Crystal, System, Method, Remark, Result
bare Cu(111), "reaction MoO2Cl2 → MoO2Cl* + Cl* (dissociative adsorption), 0.88 nm² cell", r2SCAN+rVV10, the saddle covers only a later part of the step, TS bond length of the Mo–Cl bond that is cleaved 3.16 Å; lower-bound estimate of the transition structure's imaginary frequency 89 cm^-1
bare Pt(111) slab, "reaction MoCl5 → MoCl4* + Cl*, 1.07 nm² surface unit cell", r2SCAN+rVV10, its electronic state is in doubt, d_TS(Mo–Cl) of the bond cleaved in the reaction 3.59 Å; minimum possible magnitude of the transition state's imaginary frequency 49 cm^-1; zero-point energy correction to the transition-state energy relative to the separated reactants 0.01 eV